{"compound": "α-cristobalite SiO₂ cut along the (101) plane and hydroxylated to 4.9 Q³ Si–OH groups per nm²", "system": "etch step (*NH)(*O)2SiF + HF(g) + H2O(g) → (*NH)(*O)SiF2 + *OH + H2O(g) (HF breaking the Si-O back bond, with H2O as the proton's relay; NH in place of one of the site's O neighbours), periodic slab with a lateral area of 1.63 nm²", "method": "transition-state theory on HSE06-D3(BJ)//r2SCAN+rVV10 with a ωB97M-V cluster correction", "remark": "r2SCAN+rVV10 missed its lab check on barriers; the products lie above the transition state; this method's largest rise lies between other states", "log₁₀[k(25 °C)/s⁻¹] for reaction from the adsorbed complex": -10.3, "log₁₀[k(250 °C)/s⁻¹] for reaction from the adsorbed complex": -1.0, "log₁₀[k(600 °C)/s⁻¹] for reaction from the adsorbed complex": 4.0}